According to r2SCAN+rVV10, PtSeTe [#156] (at 2 GPa) has a density of states within about 0.2 eV of the Fermi level of 0.296 states/eV per atom and a mean Fermi velocity of 5.193 10⁵ m/s. At the PBE+D3(BJ) level, SnTiS2Se2 [#10] shows a density of states within about 0.2 eV of the Fermi level of 0.260 states/eV per atom. At the DFT (LDA) level, Pd3PtGe2Si2 [#6] shows a density of states within about 0.2 eV of the Fermi level of 0.263 states/eV per atom. According to DFT-PBE, NbTaB2 [P4/mmm] (on the lattice of NbTaC2) has a density of states within about 0.2 eV of the Fermi level of 0.192 states/eV per atom, a mean Fermi velocity of 5.812 10⁵ m/s, a shear modulus (Hill average) of 199.9 GPa, a Young's modulus (Hill average) of 501.1 GPa, an elastic constant C11 of 583.7 GPa and an elastic constant C12 of 299.0 GPa. At the DFT-PBE level, WC-type molybdenum mononitride shows a density of states within about 0.2 eV of the Fermi level of 0.559 states/eV per atom and a mean Fermi velocity of 6.159 10⁵ m/s. At the DFT-PBE level, cubic SrRuO3 [Pm-3m] shows a density of states within about 0.2 eV of the Fermi level of 0.409 states/eV per atom, a spin polarisation near the Fermi level of -9.13 % and a largest spin moment on one atom of 1.109 μB. In the lab, SrRuO3 (perovskite, Pnma) shows an ordered moment of 1.4 μB (for Ru, neutron diffraction). According to DFT-r2SCAN, SnGe2Si5 [P3m1] has a density of states within about 0.2 eV of the Fermi level of 0.096 states/eV per atom. At the DFT-r2SCAN level, Nb3Sn (niobium-tin) [#223] (in the unit cell of Nb3Ge) shows a density of states within about 0.2 eV of the Fermi level of 1.290 states/eV per atom. At the DFT-PBEsol level, AlB3N2As2 [#160] shows a density of states within about 0.2 eV of the Fermi level of 0.040 states/eV per atom. At the DFT-PBE level, PtPdSi2 [#31] (uniaxial strain ε = +2.4% along [100]) shows a density of states within about 0.2 eV of the Fermi level of 0.240 states/eV per atom, an energy relative to the unstrained cell of 3.179 meV/atom and a uniaxial stress, positive in tension of 2.687 GPa. At the DFT-r2SCAN level, Be (beryllium) [#194] shows a density of states within about 0.2 eV of the Fermi level of 0.064 states/eV per atom, a shear modulus (Hill average) of 164.2 GPa, a Young's modulus (Hill average) of 342.2 GPa, an elastic constant C11 of 318.3 GPa, an elastic constant C12 of 30.97 GPa and an elastic constant C13 of 6.99 GPa. Experimentally, it has a shear modulus of 143 GPa (hcp), a Young's modulus of 290 GPa (293 K), a C11 of 292.3 GPa (single crystal, 298 K, adiabatic), a C12 of 26.7 GPa (single crystal, 298 K, adiabatic) and a C13 of 14 GPa (hcp, single crystal). At the DFT-PBE level, MgCu2 [#227] (at 10 GPa) shows a density of states within about 0.2 eV of the Fermi level of 0.405 states/eV per atom. According to DFT-PBEsol, LiLaSb2 [#129] ((001) biaxial strain, ε_∥ = -2.25%, ε_⊥ = 0) (remark: doubtful) has a density of states within about 0.2 eV of the Fermi level of 0.169 states/eV per atom. According to GFN1-xTB (tight binding), TiMoSe4 [#187] (uniaxial strain ε = +2% along [0001]) (remark: doubtful: it relaxed to a cell whose proportions differ from the given one's by over 8%) has a density of states within about 0.2 eV of the Fermi level of 0.250 states/eV per atom, an energy relative to the unstrained cell of 1.233 meV/atom and a uniaxial stress, positive in tension of 1.268 GPa. According to DFT-PBEsol, HfVC [#156] has a density of states within about 0.2 eV of the Fermi level of 1.081 states/eV per atom, a mean Fermi velocity of 2.100 10⁵ m/s, a spin polarisation near the Fermi level of -6.65 % and a largest spin moment on one atom of 0.186 μB. According to DFT-PBEsol, Pb2GaVO6 [#123] (at 4 GPa) (remark: doubtful: the k-mesh, or the interpolation on it, may be too coarse) has a density of states within about 0.2 eV of the Fermi level of 0.067 states/eV per atom. At the rev-vdW-DF2 level, SnMoSe4 [#187] (-2% (0001) biaxial strain) shows a density of states within about 0.2 eV of the Fermi level of 0.386 states/eV per atom, an energy relative to the unstrained cell of 6.832 meV/atom and a mean in-plane stress, positive in tension of -2.527 GPa. According to AM05, CaPt2 [#227] (in the unit cell of CaAl2) has a density of states within about 0.2 eV of the Fermi level of 0.703 states/eV per atom. At the DFT-PBE level, Au6InSn [#123] shows a density of states within about 0.2 eV of the Fermi level of 0.334 states/eV per atom. At the DFT-PBEsol level, Pt3Zn3Ge2 [#6] (-2.4% (001) biaxial strain) shows a density of states within about 0.2 eV of the Fermi level of 0.312 states/eV per atom, an energy relative to the unstrained cell of 5.964 meV/atom and a mean in-plane stress, positive in tension of -2.667 GPa. According to DFT (LDA), CaF2-type nickel disilicide ((110) biaxial strain, ε_∥ = -2.4%, ε_⊥ = 0) has a density of states within about 0.2 eV of the Fermi level of 0.286 states/eV per atom, a mean Fermi velocity of 6.191 10⁵ m/s and an energy relative to the unstrained cell of 19.46 meV/atom. According to revPBE, a two-dimensional (2D) nanosheet of MoTe2 (molybdenum ditelluride) (remark: doubtful) has a density of states within about 0.2 eV of the Fermi level of 0.209 states/eV per atom. At the DFT-PBEsol level, PtSi [Pmmn] (on the lattice of NiSi) shows a density of states within about 0.2 eV of the Fermi level of 0.099 states/eV per atom. At the DFT-PBE level, Ag2Ga2SeTe3 [#25] (at 4.5 GPa) (remark: doubtful) shows a density of states within about 0.2 eV of the Fermi level of 0.421 states/eV per atom.